First-principles data

## tetragonal MgCrAu6 (P4/mmm, #123)
r2SCAN results
reflectivity at 450 nm: 53 %
reflectivity at 550 nm: 63 %
reflectivity at 633 nm: 72 %
reflectivity at 650 nm: 73 %